{"compound": "gaseous TeF", "system": "name: tellurium monofluoride", "method": "ωB97X-D3(BJ)", "zero-point energy [eV]": 0.040, "harmonic wavenumber [cm-1]": 639}
{"compound": "reaction MoCp(CO)2(NO)* + O* → Mo(cyclo[CCHCHCHCH])(CO)2(NO)* + OH* on Mo(110)", "method": "harmonic transition-state theory on rev-vdW-DF2", "remark": "this method missed its lab check on barriers; a ligand is bound by another atom than usual; a much lower path may exist; further bonds break past the saddle", "log10 of the backward rate constant in s⁻¹ (300 °C, per site at unit coverages)": -1.5}
{"compound": "W(NtBu)2(NMe2)2 adsorbed on amorphous Al2O3 with 7.2 OH per nm²", "system": "molecularly adsorbed at 0.45 per nm²", "method": "ωB97M-V//r²SCAN+rVV10", "remark": "not checked against measurements; one small patch, and a learned potential made the glass; the surface is metastable, as it has a lower form; at best metastable, as a reacted form is lower in r2SCAN+rVV10", "adsorption energy (negative if bound) [eV]": -1.71}
{"compound": "amorphous indium gallium zinc oxide with an atomic ratio of In:Ga:Zn = 1:1:4", "system": "O atom (neighbours Zn at 1.98 Å (which has 4 O), Zn at 1.99 Å (4 O), In at 2.19 Å (5 O), In at 2.40 Å (6 O); 2.53 Å from the defect) at interstitial H (charge -1; as H on metal; nearest metals In at 1.8 Å, In at 2.0 Å, Zn at 3.0 Å, Zn at 3.0 Å and Zn at 3.2 Å)", "method": "LAK on r²SCAN geometries", "remark": "such values missed their lab check; a learned potential made the glass; usually not the lowest form at this charge; includes a lasting rearrangement of the glass; the sign means little, as η is near 1", "quadrupole coupling C_Q of ¹⁷O [MHz]": 2.45, "field-gradient asymmetry η": 0.93}
{"compound": "C doping on the O site in an amorphous Al2O3 capacitor stack with Ru(0001) electrodes on both sides", "system": "1.3 Å from the outermost electrode layer at interface 1, site with 2 Al + 1 Ru nearest neighbours, areal density 10.5×10¹³ cm⁻²", "method": "DFT-HSE06", "remark": "one site in one model; the defect moves or rebonds away from this site; run without spin", "number of Bader electrons that the electrode gains from the defect": 0.43, "Bader charge of the C atom [e]": -1.07}
{"compound": "ScPtZn intermetallic", "space_group": "#63", "system": "structure optimized with r2SCAN, axes chosen so that b > c > a", "method": "r²SCAN + spin-orbit coupling + Boltzmann transport with a constant relaxation time", "remark": "the same calculation in r2SCAN missed its lab check on Hall coefficients for a constant mean free path; a component's sign depends on the scattering that is assumed", "ordinary weak-field Hall coefficient at 295 K (negative if electron-like) (field along a) [×10⁻¹⁰ m³/C]": 0.044, "ordinary weak-field Hall coefficient at 295 K (negative if electron-like) (field along b) [×10⁻¹⁰ m³/C]": 0.170, "ordinary weak-field Hall coefficient at 295 K (negative if electron-like) (field along c) [×10⁻¹⁰ m³/C]": -1.69, "ordinary weak-field Hall coefficient at 295 K (negative if electron-like) (averaged over directions) [×10⁻¹⁰ m³/C]": -0.490}
{"compound": "Cu substituting for Al at the Σ3 (112)[1-10] symmetric tilt grain boundary in L12 Al3Sc", "system": "GB solute coverage = 0.61 atoms nm⁻²", "method": "DFT-PBEsol", "remark": "not checked against measurements; the solute's site lies off the boundary plane", "segregation energy from the same sort of site in bulk Al3Sc (negative if bound) (most stable site) [eV]": -0.05}
{"compound": "the aqueous oxidation of the Ge-Sn bond of GeH3-SnH3 (a cluster model of GeSn) by H2O2", "system": "3 further explicit waters, etchant at 1 mol/L, one-step oxidation", "method": "PBE0-D3(BJ)/SMD//B3LYP-D4", "remark": "this method missed its lab check; the change with temperature is unreliable", "log10 of the Eyring rate per bond in s⁻¹ (80 °C, 1 mol/L of etchant)": -10.4}
{"compound": "polar orthorhombic (Pca21) Hf0.5Zr0.5O2 with Al on 6.25% of the cation sites and compensating vacancies on 1.56% of the O sites", "system": "(001) thin film, -3% epitaxial strain, one Hf15Zr15Al2O63 SQS supercell, lowest unconstrained path found for ferroelectric switching of 32 f.u.", "method": "DFT-PBEsol", "remark": "not checked against measurements", "switching barrier [meV per formula unit]": 29.7}
{"compound": "clean W(110)", "system": "MoCl5 adsorbed on a full inhibitor layer of trimethylamine (bound by NMe3 → C3H8N* + ½ H2; 3.4 per nm²), less one molecule per cell,, surface cell area 1.48 nm²", "method": "transition-state theory on rev-vdW-DF2//r²SCAN+rVV10", "remark": "not checked against measurements; with estimated vibrations", "Arrhenius activation energy of molecular desorption (400 °C) [eV]": 3.99, "log10 of the rate constant of molecular desorption in s⁻¹ (250 °C)": -19.8, "log10 of the rate constant of molecular desorption in s⁻¹ (400 °C)": -11.2, "log10 of the rate constant of molecular desorption in s⁻¹ (550 °C)": -5.8}
{"compound": "amorphous Ta2O5 with 4.7 OH groups per square nanometer and surface-bound MoCl4 and Cl from MoCl5 dissociation (one surface oxygen atom abstracted by the molybdenum atom in the relaxed product)", "system": "reaction MoOCl4* + H2 → MoHCl4(OH)*, surface cell area 1.27 nm²", "method": "r²SCAN+rVV10", "remark": "one patch of a glass that a learned potential made; the precursor's own reaction is doubtful; the reference surface relaxed to a lower form; the slab has a lower form", "length of the new H-O bond in the product [Å]": 0.97, "length of the new Mo-H bond in the product [Å]": 1.66}
{"compound": "low-density amorphous InGaZnO4 (mass density 4.75 g/cm³) containing an H_i defect", "method": "DD-PBE0", "remark": "a learned potential made the glass; not checked against measurements; leaves out levels buried in the valence band; some of its traps are shallow in r2SCAN, and may ionise in a larger cell", "standard deviation over sites of the filled Kohn-Sham defect level (charge -1, as a hydroxyl beside two trapped electrons) [eV]": 0.50}
{"compound": "Si-terminated HfSi(210) (lattice constants b < c < a) with adsorbed SiI3CH3", "method": "detailed balance with unit sticking on RPBE//rev-vdW-DF2", "remark": "the same calculation in rev-vdW-DF2 missed its lab check on binding energies; an adsorbate has partly split; some starts fell apart, so it may be short-lived", "log10 of the desorption rate constant in s⁻¹ (200 °C)": 9.6, "log10 of the desorption rate constant in s⁻¹ (300 °C)": 10.9, "log10 of the desorption rate constant in s⁻¹ (400 °C)": 11.7}
{"compound": "the gas-phase reaction CH3CH2CH2CH2CH3 → CH3CH2CH2CHCH2 + H2", "method": "PBE0-D3(BJ)", "remark": "not checked against measurements", "reaction enthalpy at 298 K [kJ/mol]": 143.1, "reaction entropy at 298 K and 1 bar [J/(mol K)]": 132}
{"compound": "amorphous-phase Ni5Al3", "system": "amorphized by a melt-quench cycle", "method": "LDA on PBEsol geometries", "remark": "a learned potential made the glass", "density of states at the Fermi level [states/(eV atom)]": 0.59, "energy above the Cmmm crystal [eV/atom]": 0.177}
{"compound": "electron-induced dipolar dissociation (DD) of an isolated HfCl molecule into Hf⁺ and Cl⁻", "method": "r²SCAN-D4//ωB97X-D3(BJ)", "remark": "not checked against measurements; includes a large, rough spin-orbit shift; an atom's spin-orbit lowering may be too small", "thermochemical threshold energy at 0 K [eV]": 8.09}
{"compound": "gas-phase reaction Ru(CH2CHCH2)2(cod) → Ru(CH2CHCH2)(cod) + CH2CHCH2", "system": "cod: 1,5-cyclooctadiene", "method": "ωB97M(2)//PBE0-D3(BJ)", "remark": "not checked against measurements; far from the other functionals", "reaction enthalpy at 298 K [kJ/mol]": 296.2}
{"compound": "GaN(10-10) with 1 ML NH2 atop surface Ga and 1 ML H atop surface N (one per site)", "system": "band of the antisymmetric Ga-N stretch of NH bonded to three Ga (mixed with the skeletal bend at NH bonded to three Ga; skeletal bend at Ga bonded to four N; 11 modes per cell), 1.0 nm² surface cell", "method": "r²SCAN+rVV10", "remark": "less sure, as it couples to atoms that were held", "share of the named motion in the band [%]": 54}
{"compound": "Si:HfO2 in the non-polar Pbcn phase, 6.25% Si on cation sites", "system": "in-plane lattice fixed to the polar phase's (111) plane at +1% biaxial strain, most stable orientation of this phase, one Hf30Si2O64 special quasirandom structure", "method": "DFT-PBEsol", "remark": "not checked against measurements", "shortest edge of the pseudocubic cell [Å]": 4.942, "middle edge of the pseudocubic cell [Å]": 5.111, "longest edge of the pseudocubic cell [Å]": 5.495}
{"compound": "metathesis reaction CuI + AlCl3 → CuCl + AlCl2I in the gas phase", "method": "ωB97M-V//ωB97X-D3(BJ)", "remark": "not checked against measurements", "reaction enthalpy at 298 K [kJ/mol]": 54.5, "Gibbs energy of reaction at 100 °C and 1 bar [kJ/mol]": 51.1, "Gibbs energy of reaction at 200 °C and 1 bar [kJ/mol]": 50.3, "Gibbs energy of reaction at 300 °C and 1 bar [kJ/mol]": 49.5, "Gibbs energy of reaction at 400 °C and 1 bar [kJ/mol]": 48.8}
{"compound": "monoclinic hafnium oxide", "system": "Ag on the Hf site (Ag_Hf), most stable configuration of each charge state", "method": "DD-r²SCAN", "remark": "not checked against measurements", "relaxation volume (charge -1, Fermi level at the valence band top) [Å³]": 3.0, "relaxation volume (charge -1, Fermi level at the conduction band bottom) [Å³]": 1.7, "slope of the formation energy with tensile biaxial strain in the (001) plane (charge -1, Fermi level at the valence band top) [meV/%]": -134, "slope of the formation energy with tensile strain under uniaxial stress along [100] (charge -1, Fermi level at the valence band top) [meV/%]": -23}
{"compound": "the aqueous cleavage of the Si-N bond of Si(NH2)2F-N(SiH3)2 (a cluster model of silicon nitride) by H3PO4", "system": "3 further explicit waters, etchant at 1 mol/L, associative path", "method": "ωB97M-V/C-PCM//B3LYP-D4", "remark": "this method missed its lab check; the change with temperature is unreliable; probably overstates the barrier, as another protonated group would leave first; ωB97M-V's Si-N barriers are far below those from measured etch rates", "log10 of the Eyring rate per bond in s⁻¹ (80 °C, 1 mol/L of etchant)": 4.4, "log10 of the Eyring rate per bond in s⁻¹ (160 °C, 1 mol/L of etchant)": 5.7}
{"compound": "O-site N dopant in amorphous InGaZnO (In/Ga/Zn = 1/4/1)", "system": "O site, original bond lengths 1.91 Å (Ga), 1.92 Å (Zn), 2.44 Å (In)", "method": "HSE06 (relaxed in HSE06)", "remark": "a learned potential made the glass; not checked against measurements, and a related check on crystals missed; the RPA puts such levels lower in energy; one site in one model", "transition level below conduction band (+1/-1) [eV]": 1.08}
{"compound": "the gas-phase dissociative ionization e⁻ + Rh(NMe2)2 → Rh(NMe2)⁺ + NMe2 + 2 e⁻", "method": "r²SCAN-D4//ωB97X-D3(BJ)", "remark": "not checked against measurements; a ground state's spin is unsure", "thermochemical threshold energy at 0 K [eV]": 9.45}
{"compound": "CH3CH2CH3* on Co(0001)", "method": "detailed balance with unit sticking on r²SCAN+rVV10//rev-vdW-DF2", "remark": "the same calculation in rev-vdW-DF2 missed its lab check on binding energies", "log10 of the desorption rate constant in s⁻¹ (200 °C)": 10.9, "log10 of the desorption rate constant in s⁻¹ (300 °C)": 11.6, "log10 of the desorption rate constant in s⁻¹ (400 °C)": 12.0}
{"compound": "Cu2Cd Laves phase", "space_group": "P63/mmc", "system": "(11-20) top surface, current along [0001], single crystal with fully diffuse surfaces", "method": "r²SCAN + a Boltzmann size-effect model", "remark": "not checked against measurements; its bulk resistivity comes from a calculation that missed its lab check", "square-wire resistivity at 295 K (5 nm wide) [μΩ cm]": 30.4, "square-wire resistivity at 295 K (10 nm wide) [μΩ cm]": 19.2, "square-wire resistivity at 295 K (20 nm wide) [μΩ cm]": 13.5}
{"compound": "reaction cyclo[CH2CHCHCHCHCH]* → C6H6* + H* on Si-terminated Mo3Si(110)", "method": "harmonic transition-state theory on r²SCAN+rVV10//rev-vdW-DF2", "remark": "the same calculation in rev-vdW-DF2 missed its lab check on barriers", "log10 of the forward rate constant in s⁻¹ (200 °C)": 2.0, "log10 of the forward rate constant in s⁻¹ (300 °C)": 4.3, "log10 of the forward rate constant in s⁻¹ (400 °C)": 5.9, "log10 of the backward rate constant in s⁻¹ (300 °C, per site at unit coverages)": 5.0}
{"compound": "the gas-phase dissociation AlCl3(NHMe2)⁺ (in loosely held pieces) → AlCl3 + HNMe2⁺", "method": "ωB97M-V//ωB97X-D3(BJ)", "remark": "not checked against measurements", "dissociation energy at 0 K [eV]": 0.41}
{"compound": "amorphous In-Ga mixed oxide with a molar In-to-Ga ratio of 1:5", "system": "Ga atom (neighbours O at 1.88, 1.90, 1.97, 1.98 and 2.04 Å; nearest metal Ga at 2.89 Å; 2.86 Å from the defect) at interstitial H (charge 0; as H on metal; nearest metals Ga at 2.2 Å, Ga at 2.9 Å, In at 3.1 Å, Ga at 3.3 Å and Ga at 3.3 Å)", "method": "LAK on r²SCAN geometries", "remark": "a learned potential made the glass; the structure isn't a minimum in HSE06; the isotropic part lacks core polarization; this form is never the stable one in HSE06", "isotropic ⁶⁹Ga hyperfine coupling [MHz]": -12.8, "principal ⁶⁹Ga hyperfine value (smallest in size) [MHz]": -12.0, "principal ⁶⁹Ga hyperfine value (middle in size) [MHz]": -13.0, "principal ⁶⁹Ga hyperfine value (largest in size) [MHz]": -13.3}
{"compound": "gaseous SiMe3I⁻", "system": "doublet, in loosely held pieces, anion of: iodotrimethylsilane", "method": "ωB97X-D3(BJ)", "remark": "the ion is at best metastable", "zero-point energy [eV]": 3.013}
{"compound": "wurtzite-structure GaN containing 16.7 at.% beryllium and 16.7 at.% titanium relative to total cations", "system": "zero pressure, one Ga32Be8Ti8N48 SQS", "method": "r²SCAN+rVV10", "remark": "not checked against measurements", "static permittivity perpendicular to c (at fixed strain)": 11.46, "static permittivity along c (at fixed strain)": 13.84}
{"compound": "gaseous BrO2⁻", "system": "singlet, anion of: bromine dioxide", "method": "ωB97X-D3(BJ)", "Br-O distance (center to ligand) [Å]": 1.704, "O-Br-O angle [degrees]": 111}